Simulation summary

Formula; Symmetry; Theory; Remark; Energy of mixing from Au3Sn and Ag3Sn in the Cmcm structure [meV/atom]
Ag5AuSn2; Amm2; r2SCAN+SOC; doubtful: it includes the strain energy of another functional's geometry; -6.026